## PtAu5Zn8 [I-4, tetragonal]
r2SCAN results
density of states at the Fermi energy including spin-orbit interaction: 0.29 per eV per atom